With r2SCAN on HSE06 geometries, we obtain for a pair made of manganese incorporated on the gallium sublattice and indium incorporated on the gallium sublattice in gallium nitride (charge +1, spin 3/2, about C1 symmetry, nucleus: Ga with 4 N at 1.93 to 1.99 Å, 3.21 Å from the atom with the most spin) a nuclear quadrupole coupling constant (NQCC) of gallium-69 of 12.5 MHz and a local spin population from Voronoi analysis of 0.013 electrons.